Bi2Se3, free-standing 2D crystal
functional: revPBE+D3
ionization energy: 5.8 eV